Calculated properties

| formula | space group | case | functional | result |
|---|---|---|---|---|
| anti-CdI2-type Ti2O | P-3m1 | - | GFN1-xTB (tight binding) | lowest optical-branch frequency at the BZ center (negative for an imaginary mode) 155.8 1/cm |
| Ga3Al2P4Sb | R3m | - | GGA-PBEsol | lowest optical-branch frequency at the BZ center (negative for an imaginary mode) 40.21 1/cm; directionally averaged lattice thermal conductivity κ_L at room temperature 18.63 W m⁻¹ K⁻¹; κ_ph(300 K) perpendicular to the c axis 24.04 W m⁻¹ K⁻¹; average κ_L at room temperature (isotopically pure) 18.96 W m⁻¹ K⁻¹ |
| ScAl2N3 | I-4m2 | - | GAM | lowest optical-branch frequency at the BZ center (negative for an imaginary mode) 187.6 1/cm; relative permittivity ε_r (electronic contribution, averaged over directions) 5.396; directionally averaged long-wavelength refractive index 2.323; signed birefringence (n_ε − n_ω) 0.034 |
| ZnN6 | P2_1/c | under uniaxial strain of -0.75% in the [010] direction | rVV10 | lowest optical-branch frequency at the BZ center (negative for an imaginary mode) 32.18 1/cm |
| Ag2CuZn | C2/m | - | DFT-LDA | lowest optical-branch frequency at the BZ center (negative for an imaginary mode) 93.87 1/cm |
| SnGeO4 | Pmmm | - | HSE | lowest optical-branch frequency at the BZ center (negative for an imaginary mode) 90.00 1/cm |
| ZrTiGe2O8 | Immm | at 10 GPa | GGA-PBEsol | lowest optical-branch frequency at the BZ center (negative for an imaginary mode) -37.62 1/cm |
| pyrite-type platinum diantimonide | Pa-3 | ε_biax = -1.5% in the (001) plane | SevenNet-0 (machine-learned potential) | lowest optical-branch frequency at the BZ center (negative for an imaginary mode) 42.23 1/cm |
| YNbO4 | Cmmm | - | SevenNet-l3i5+D3(BJ) (machine-learned potential) | lowest optical-branch frequency at the BZ center (negative for an imaginary mode) -195.9 1/cm |
| MgZn5O6 | P-3m1 | under uniaxial strain of +1% in the [0001] direction | GGA-PBEsol | lowest optical-branch frequency at the BZ center (negative for an imaginary mode) 64.09 1/cm |
| BaSe2S | P-42_1m | under uniaxial strain of -1% in the [100] direction | HSE | lowest optical-branch frequency at the BZ center (negative for an imaginary mode) 61.46 1/cm |
| Cu3Sn | I4/mmm | - | SG4 | lowest optical-branch frequency at the BZ center (negative for an imaginary mode) 108.2 1/cm |